Computed values

We ran PBE on the barium uranium sulfide BaU2S4 (I-42d, No. 122) and found that its density is 7.64 g cm⁻³, its decomposition energy (negative if stable) is 151 meV per atom, its crystal binding energy relative to isolated atoms is 5.33 eV/atom and its D(EF) is 1.47 per eV per atom. When the magnesium manganese oxide MgMn2O4 (Pm, No. 6) is calculated with r²SCAN+U, the density is 4.45 g cm⁻³ and the D(EF) is 0.173 per eV per atom. We ran r²SCAN+rVV10 on K2SiO3 (Cmcm) and found that its density is 2.63 g cm⁻³ and its crystal binding energy relative to isolated atoms is 5.09 eV/atom. As measured, K2SiO3 (phase not stated) has a density of 2.27 g/cm³. We ran r2SCAN on Ba7Mn16P16 (P4/mmm) and found that its density is 4.60 g cm⁻³, its decomposition energy (negative if stable) is 29 meV per atom, its crystal binding energy relative to isolated atoms is 4.05 eV/atom and its D(EF) is 0.33 per eV per atom.